First-principles data

We ran r2SCAN on the [001] symmetric tilt grain boundary Σ17(530) of body-centred cubic Fe (remark: r2SCAN probably overstates its magnetism) and found that its d_min(Fe-Fe) is 2.37 Å.